Simulation summary

Crystal, Space group, Method, Remark, Result
Ga4Mn3Ni9, P4/mmm, r²SCAN, "metallic, and in good metals electrons carry most of the heat", bulk over shear modulus 2.52; longitudinal sound speed 5.58 km/s; transverse sound speed 2.84 km/s; mean sound speed 3.19 km/s; Debye temperature 417 K; minimum lattice thermal conductivity 1.2 W/(m K)
Ag2Cl2F, Cc, r²SCAN, -, site moments (F) 0.07 μB
AuNbO8P2, C2/m, r²SCAN, -, mean Bader charge (Au) 0.56 e; mean Bader charge (Nb) 3.04 e; mean Bader charge (P) 3.91 e; mean Bader charge (O) -1.43 e
Ca5Y, P4/mmm, r²SCAN, -, nearest neighbours (Ca–Y) 3.73 Å; nearest neighbours (Ca–Ca) 3.88 Å